orthorhombic CdKCsO2 [No. 62]
functional: r2SCAN
crystallographic density D_x: 5.11 g/cm3
energy relative to competing phases: 37 meV per atom
cohesive energy: 2.89 eV/atom

orthorhombic Pa2SrO6 [No. 62]
functional: r2SCAN
crystallographic density D_x: 7.33 g/cm3
energy relative to competing phases: 89 meV per atom
cohesive energy: 7.26 eV/atom

orthorhombic RuLaSi2 [No. 63]
functional: r2SCAN
crystallographic density D_x: 6.33 g/cm3
energy relative to competing phases: 129 meV per atom
cohesive energy: 5.64 eV/atom
DOS at the Fermi level: 0.68 per eV per atom

quadruple perovskite Al4Mn3YO12
functional: r²SCAN+U
crystallographic density D_x: 4.98 g/cm3
energy relative to competing phases: -5 meV per atom

trigonal Sn2ScCsS6 [No. 162]
functional: PBE
crystallographic density D_x: 3.19 g/cm3
energy relative to competing phases: -25 meV per atom
cohesive energy: 3.93 eV/atom

hexagonal IrOs3Y2 [No. 194]
functional: PBE
crystallographic density D_x: 14.37 g/cm3
energy relative to competing phases: -12 meV per atom
cohesive energy: 7.26 eV/atom
DOS at the Fermi level: 0.88 per eV per atom

cubic Ni2TlKCl6 [No. 225]
functional: r²SCAN+rVV10
crystallographic density D_x: 4.38 g/cm3
energy relative to competing phases: 33 meV per atom
cohesive energy: 3.46 eV/atom

orthorhombic Sn2InCsBr6 [No. 31]
functional: r²SCAN+rVV10
crystallographic density D_x: 4.48 g/cm3
energy relative to competing phases: 41 meV per atom
cohesive energy: 2.98 eV/atom